formula  system  functional  remark  avg. ICOHP (Pd–Pd back bonds, intact), before modification, surface Pd binding 1 added F [eV]  mean ICOHP of the intact Pd–Pd back bonds after modification, for surface Pd bonded to 1 added F [eV]
F/Pd(111) with 3.8 F atoms nm⁻² adsorbed on the originally clean surface  0.79 nm² slab cell  r2SCAN+rVV10  from a provisional projection; its electronic state is in doubt; r2SCAN+rVV10's magnetism here may be an artefact  -0.91  -0.85